At the r²SCAN+rVV10 level, Nb(PF6)F4 [#2] shows a Nb 4d PDOS per atom integrated over occupied states of 2.2, a VBM-referenced center of mass of the occupied Nb 4d partial DOS of -3.45 eV, a P 3p PDOS per atom integrated over occupied states of 0.8, a VBM-referenced center of mass of the occupied P 3p partial DOS of -5.44 eV, a F 2p PDOS per atom integrated over occupied states of 5.5 and a VBM-referenced center of mass of the occupied F 2p partial DOS of -2.16 eV.
According to r²SCAN+rVV10, C2H10CeCl3O3 [#2] has a C 2p PDOS per atom integrated over occupied states of 3.0, a VBM-referenced center of mass of the occupied C 2p partial DOS of -6.86 eV, an O 2p PDOS per atom integrated over occupied states of 4.6, a VBM-referenced center of mass of the occupied O 2p partial DOS of -6.20 eV, a Cl 3p PDOS per atom integrated over occupied states of 5.5 and a VBM-referenced center of mass of the occupied Cl 3p partial DOS of -3.63 eV.
According to r²SCAN, NaSrPO4 [#62] has a P 3p PDOS per atom integrated over occupied states of 1.0, a VBM-referenced center of mass of the occupied P 3p partial DOS of -4.63 eV, an O 2p PDOS per atom integrated over occupied states of 5.1 and a VBM-referenced center of mass of the occupied O 2p partial DOS of -2.28 eV.
At the r²SCAN level, SnRuIrO6 [P42nm] shows an Ir 5d PDOS per atom integrated over occupied states of 6.7, a VBM-referenced center of mass of the occupied Ir 5d partial DOS of -3.59 eV, an O 2p PDOS per atom integrated over occupied states of 4.9 and a VBM-referenced center of mass of the occupied O 2p partial DOS of -4.77 eV.
At the r²SCAN+rVV10 level, C32H26N2O4 [#2] shows a N 2p PDOS per atom integrated over occupied states of 3.2 and a VBM-referenced center of mass of the occupied N 2p partial DOS of -5.71 eV.
At the r²SCAN level, intermetallic BaRhPdSn2 [#129] shows a Ba 5p PDOS per atom integrated over occupied states of 6.0, an occupied Ba 5p band centre relative to EF of -13.42 eV, a Rh 4d PDOS per atom integrated over occupied states of 8.5, an occupied Rh 4d band centre relative to EF of -2.36 eV, a Pd 4d PDOS per atom integrated over occupied states of 9.4 and an occupied Pd 4d band centre relative to EF of -3.10 eV.
At the r²SCAN level, Sc6IrAs2 (scandium iridium arsenide) [#189] shows an As 4p PDOS per atom integrated over occupied states of 4.1 and an occupied As 4p band centre relative to EF of -3.66 eV.
At the r²SCAN+rVV10 level, AlAsS4 [#82] shows an Al 3p PDOS per atom integrated over occupied states of 1.6, an As 4s PDOS per atom integrated over occupied states of 1.4, a VBM-referenced center of mass of the occupied As 4s partial DOS of -12.63 eV, an As 4p PDOS per atom integrated over occupied states of 2.7, a S 3p PDOS per atom integrated over occupied states of 4.5 and a VBM-referenced center of mass of the occupied S 3p partial DOS of -2.08 eV.
At the r²SCAN level, monoclinic NbO(PO4) [P21/c] shows a Nb 4d PDOS per atom integrated over occupied states of 2.5, a VBM-referenced center of mass of the occupied Nb 4d partial DOS of -3.98 eV, a P 3p PDOS per atom integrated over occupied states of 1.0, a VBM-referenced center of mass of the occupied P 3p partial DOS of -5.16 eV, an O 2p PDOS per atom integrated over occupied states of 4.9 and a VBM-referenced center of mass of the occupied O 2p partial DOS of -2.70 eV.
According to r²SCAN+rVV10, RbKHg2As2 (rubidium potassium mercury arsenide) [#164] has a Rb 4p PDOS per atom integrated over occupied states of 6.0, an occupied Rb 4p band centre relative to EF of -11.95 eV, a K 3p PDOS per atom integrated over occupied states of 6.0, an occupied K 3p band centre relative to EF of -14.58 eV, a Hg 5d PDOS per atom integrated over occupied states of 9.9 and an occupied Hg 5d band centre relative to EF of -7.55 eV.
At the r²SCAN level, intermetallic Ag4Zn2Ga [#65] shows a Ga 4p PDOS per atom integrated over occupied states of 3.2 and an occupied Ga 4p band centre relative to EF of -3.21 eV.
At the r²SCAN+U level, BaFeF5 (barium iron fluoride) [#15] shows a Ba 5p PDOS per atom integrated over occupied states of 6.0, a VBM-referenced center of mass of the occupied Ba 5p partial DOS of -9.43 eV, a Fe 3d PDOS per atom integrated over occupied states of 5.5, a VBM-referenced center of mass of the occupied Fe 3d partial DOS of -5.23 eV, a F 2p PDOS per atom integrated over occupied states of 5.7 and a VBM-referenced center of mass of the occupied F 2p partial DOS of -2.23 eV.
According to r²SCAN+rVV10, Cu2TiS3 (copper titanium sulfide) [#11] has a Cu 3d PDOS per atom integrated over occupied states of 9.6, a VBM-referenced center of mass of the occupied Cu 3d partial DOS of -2.91 eV, a Ti 3d PDOS per atom integrated over occupied states of 2.8, a VBM-referenced center of mass of the occupied Ti 3d partial DOS of -3.20 eV, a S 3p PDOS per atom integrated over occupied states of 4.7 and a VBM-referenced center of mass of the occupied S 3p partial DOS of -3.76 eV.
According to r²SCAN+rVV10, K6AuCl5 (potassium gold chloride) [#12] has a K 3p PDOS per atom integrated over occupied states of 6.0, a VBM-referenced center of mass of the occupied K 3p partial DOS of -12.11 eV, an Au 5d PDOS per atom integrated over occupied states of 9.9, a VBM-referenced center of mass of the occupied Au 5d partial DOS of -0.89 eV, a Cl 3p PDOS per atom integrated over occupied states of 5.8 and a VBM-referenced center of mass of the occupied Cl 3p partial DOS of -1.71 eV.
At the r²SCAN level, Pt2AuIn4 [R-3m] shows a Pt 5d PDOS per atom integrated over occupied states of 9.1, an occupied Pt 5d band centre relative to EF of -3.38 eV, an Au 5d PDOS per atom integrated over occupied states of 9.6, an occupied Au 5d band centre relative to EF of -4.75 eV, an In 5s PDOS per atom integrated over occupied states of 1.2 and an occupied In 5s band centre relative to EF of -5.57 eV.
According to r²SCAN, Tl5NpO6 [C2/m] has a Tl 6s PDOS per atom integrated over occupied states of 1.7, a VBM-referenced center of mass of the occupied Tl 6s partial DOS of -3.47 eV, a Tl 6p PDOS per atom integrated over occupied states of 0.7, a VBM-referenced center of mass of the occupied Tl 6p partial DOS of -3.11 eV, a Np 6d PDOS per atom integrated over occupied states of 1.8 and a VBM-referenced center of mass of the occupied Np 6d partial DOS of -3.97 eV.